The (010) surface of BeZnSe2 in Pmn21 (7.6 Å film) was studied in LDA (remark: doubtful: it includes the strain energy of another functional's geometry), where its specific surface energy equals 0.56 J/m^2.

Within r2SCAN+rVV10, a freestanding sheet of Br4 K1 O1 Os1 in C2/m, no. 12 (2-layer) is found to have a workfunction of 6.60 eV.

Hf_Ti in O5 Ti2 V1 in C2/c, no. 15 (sublattice concentration 1/8) was studied in GGA-PBEsol (remark: doubtful: it relaxed to a cell whose proportions differ from the given one's by over 8%), where its ΔE_sub equals -0.57 eV.

Au_Cu in Al7 Cu1 in P4/mmm, no. 123 (sublattice concentration 1/4) was studied in PET-OMat-S (machine-learned potential), where its ΔE_sub equals -0.40 eV.

A neutral C vacancy (site 1 of 8) in TiSi7C8 in Cm (32-atom cell) was studied in HSE06, where its theoretical largest gap near EF equals 1.246 eV and its theoretical energy separation between the highest filled and lowest empty states equals 0.134 eV.

Neutral Hᵢ in Ca2 Ga1 Pt4 Sn3 in P4̄m2, no. 115 (30-site supercell, all Δμ = 0 relative to the elemental phases) was studied in PET-OMat-S (machine-learned potential), where its ΔEf equals 0.11 eV.

Within LDA, orthorhombic magnesium tin nitride(100) (8.9-Å-thick slab) (remark: doubtful: it includes the strain energy of another functional's geometry) is found to have a specific surface energy of 1.88 J/m^2.

Within MS1, K2 P1 Rb1(110) in Fm3̄m, no. 225 (8.4-Å-thick slab) is found to have an E_vac − E_CBM of 2.12 eV.

Ti_Hf in Al5 Hf1 Ir1 in P4/mmm, no. 123 (sublattice concentration 1/4) was studied in r²SCAN, where its lattice parameter a equals 4.175 Å, its c-axis length equals 6.684 Å, its average distance from the impurity site to the 12 nearest atoms equals 2.878 Å and its volume change per atom equals -0.907 %.

Mo2 Ta5 in R3̄m, no. 166 was studied in HSE06, where its density of states N(E) averaged over approximately EF ± 0.2 eV equals 0.771 states/eV per atom.

Al4 As2 In1 Sb3 in Cm, no. 8 was studied in LDA, where its electron effective mass equals 0.07 m0.

Co_Ni in Ir1 Ni2 Zn3 Zr3 in P6̄2m, no. 189 (sublattice concentration 1/6) was studied in optB88-vdW (remark: doubtful: it includes the strain energy of another functional's geometry), where its ΔE_sub equals 0.17 eV.

Br_Cl in Cl2 Cr1 F1 in Immm, no. 71 (sublattice concentration 1/16) was studied in r2SCAN+rVV10, where its lattice parameter a equals 3.368 Å, its b equals 3.811 Å, its c-axis length equals 11.80 Å, its average distance from the impurity site to the 2 nearest atoms equals 2.476 Å and its volume change per atom equals 1.243 %.

Within r²SCAN, Ba3 Pb2 Sn2 Zn2 in Cm, no. 8 is found to have an atomic volume of 33.8 Å^3/atom.

Within r2SCAN+SOC, Al2 Ba1 Pt1(001) in Cmcm, no. 63 (11.0-Å-thick slab) is found to have a specific surface energy of 1.01 J/m^2.

Within GGA-PBEsol, neutral Ta_Sb in Sb1 Ta1 Ti2 in P4₂/mmc, no. 131 (simulation box of 32 atoms) is found to have a density of states N(E) averaged over approximately EF ± 0.4 eV of 1.196 states/eV per atom.